DFT results

Within r²SCAN, spinel ZnIn2O4 [Fd-3m] is found to have an ε∞ (r2SCAN) of 4.22.
Within r²SCAN, tetragonal Mo3Sb4AsTe2 [No. 139] is found to have an ε∞ (r2SCAN) of 23.13.
As4S3 [P21/m] was studied in r²SCAN, where its ε∞ (r2SCAN) equals 5.50.
CuPN2 [R-3m] was studied in r²SCAN, where its ε∞ (r2SCAN) equals 9.65.